DFT results

MACE-MPA-0 (machine-learned potential) predicts that Pb₃Ti₂SnO₉ (space group Pm) (-1.6% uniaxial strain along [010]) has a strain energy of 1.337 meV atom⁻¹ and a σ (uniaxial, tension positive) of -1.797 GPa.
PBE gives LaYAl₂O₆ (space group P4/mmm) (-1.5% biaxial strain in the (001) plane) a strain energy of 6.269 meV atom⁻¹ and a half-trace of the in-plane stress tensor (compression negative) of -6.264 GPa.
CHGNet 0.3.0 (machine-learned potential) predicts that Ti₈Al₄CN₃ (space group P3̄m1) (+2% biaxial strain in the (0001) plane, other dimensions held) has a strain energy of 10.02 meV atom⁻¹ and a half-trace of the in-plane stress tensor (compression negative) of 5.543 GPa.
LDA predicts that wurtzite CuI (space group P6₃mc) (+0.8% uniaxial strain along [0001]) has a strain energy of 0.330 meV atom⁻¹ and a σ (uniaxial, tension positive) of 0.514 GPa.
MACE-MPA-0+D3(BJ) (machine-learned potential) predicts that SnPtS₄ (space group C2/m) (+2% biaxial strain in the (100) plane, other dimensions held) has a strain energy of 11.26 meV atom⁻¹ and a half-trace of the in-plane stress tensor (compression negative) of 4.205 GPa.
SevenNet-0 (machine-learned potential) gives Sr₂TiNbO₆ (space group P4/mmm) (-1.5% uniaxial strain along [100]) a strain energy of 2.439 meV atom⁻¹ and a σ (uniaxial, tension positive) of -4.069 GPa.
rigid-ion Morse (force field) predicts that anatase TiO₂ (space group I4₁/amd) (+3% biaxial strain in the (001) plane) has a strain energy of 18.59 meV atom⁻¹ and a half-trace of the in-plane stress tensor (compression negative) of 8.454 GPa.
PET-MAD-S 1.6 (machine-learned potential) predicts that VW₇N₈ (space group P3m1) (+1.5% uniaxial strain along [0001]) has a strain energy of 3.268 meV atom⁻¹ and a σ (uniaxial, tension positive) of 7.213 GPa.
PBE gives MgGeN₂ (space group P3m1) (+1% biaxial strain in the (0001) plane, other dimensions held) a strain energy of 2.040 meV atom⁻¹ and a half-trace of the in-plane stress tensor (compression negative) of 3.112 GPa.
PBE gives InGa₂Al₃N₆ (space group Cm) (-1.2% biaxial strain in the (010) plane) a strain energy of 3.893 meV atom⁻¹ and a half-trace of the in-plane stress tensor (compression negative) of -4.301 GPa.
GFN1-xTB (tight binding) gives a free-standing 2D crystal of W₃MoS₈ (+1% uniaxial strain in its plane, at right angles to a shortest lattice vector) a strain energy of 0.952 meV atom⁻¹ and a uniaxial stress as force per unit width (positive for tension) of 1.001 N/m.
PBEsol predicts that glaserite-type K₃NaCr₂O₈ (+2% biaxial strain in the (10-10) plane) has a strain energy of 1.742 meV atom⁻¹ and a half-trace of the in-plane stress tensor (compression negative) of 0.852 GPa.
GFN1-xTB (tight binding) predicts that GeSi5N8 (space group Pm) (+2.25% biaxial strain in the (001) plane) has a strain energy of 11.34 meV atom⁻¹ and a half-trace of the in-plane stress tensor (compression negative) of 6.878 GPa.
rigid-ion Morse (force field) predicts that SnGe₂SiO₈ (space group C2/m) (-1.5% biaxial strain in the (001) plane) has a strain energy of 6.926 meV atom⁻¹ and a half-trace of the in-plane stress tensor (compression negative) of -7.724 GPa.
Stillinger-Weber (force field) predicts that HgZn₅Te₆ (space group Cm) (-2% biaxial strain in the (100) plane) has a strain energy of 6.370 meV atom⁻¹ and a half-trace of the in-plane stress tensor (compression negative) of -1.793 GPa.
GFN1-xTB (tight binding) predicts that Co₃NiSi₄ (space group R3) (-3% uniaxial strain along [1-100]) has a strain energy of 5.432 meV atom⁻¹ and a σ (uniaxial, tension positive) of -4.824 GPa.